Formula & Space group & System & Method & DOS within ~0.2 eV of E$_{F}$ [states/eV per atom] \\
\hline
Al2GaInN3As & Pm, No. 6 & - & DFT-LDA & 0.129 \\
BaPtAl$_{3}$ & I4mm & with the lattice vectors of BaPtSi$_{3}$ & WC & 0.605 \\